## Ca2MgPbGe2 (P-4m2), P-4m2 order with 67% unlike pairs
hybrid DFT (HSE06) results
calculated bandgap energy: 0.0 eV

## Ca3ZnSe4 (Pm-3m)
mBJ results
calculated bandgap energy: 0.5 eV

## WMo3N2 (C2/m), -1% biaxial strain in the (010) plane
DFT (LDA) results
calculated bandgap energy: 0.0 eV

## Na2TaAsO6 (R-3)
DFT (LDA) results
calculated bandgap energy: 2.1 eV